DFT results

1. reaction Ru(EtCp)2* → Ru(EtCp)* + (EtCp)* on Ru(10-15) precovered with 11.8 H per nm², surface cell area 1.69 nm²: harmonic transition-state theory on r2SCAN+rVV10//rev-vdW-DF2 (remark: the same calculation in rev-vdW-DF2 missed its lab check on clean surfaces' barriers; may be too fast, as any rise to the separated fragments isn't counted) log10 of the reaction probability per collision from the gas (300 °C, if the layer doesn't block it) 0.0
2. reaction MoO2(acac)2* → MoO2(CH3C(O)CC(CH3)O)(acac)* + H* on Mo(110) precovered with 24.0 B per nm², 1.75 nm² cell, acac: acetylacetonate: harmonic transition-state theory on optB88-vdW//rev-vdW-DF2 (remark: the same calculation in rev-vdW-DF2 missed its lab check on clean surfaces' barriers; the barrier may be too high, as the path starts above the reactants' lowest state; the search may have missed a lower arrangement of the layer; may be too fast, as any rise to the separated fragments isn't counted) log10 of the reaction probability per collision from the gas (300 °C) 0.0
3. the reaction Rh(C2H4)2(acac)* → Rh(C2H4)(acac)* + C2H4* on Rh(111) precovered with 23.5 B per nm², 1.57 nm² cell, acac: acetylacetonate: harmonic transition-state theory on r2SCAN+rVV10//rev-vdW-DF2 (remark: the same calculation in rev-vdW-DF2 missed its lab check on clean surfaces' barriers; the layer has a lower arrangement that the search missed; the surface itself rearranges; the search may have missed a lower arrangement of the layer; the slab's lower magnetic state isn't used; may be too fast, as any rise to the separated fragments isn't counted) log10 of the reaction probability per collision from the gas (300 °C) 0.0
4. bond-breaking step HCOOH* → COOH* + H* on fluorine-precovered iridium (211), 12.8 F nm⁻², surface cell area 1.09 nm²: harmonic transition-state theory on r2SCAN+rVV10//rev-vdW-DF2 (remark: the same calculation in rev-vdW-DF2 missed its lab check on clean surfaces' barriers; the layer rearranges into a higher form than its reference, and a lower one may exist; any barrier to entering the layer is left out) log10 of the reaction probability per collision from the gas (300 °C, if the layer doesn't block it) -2.2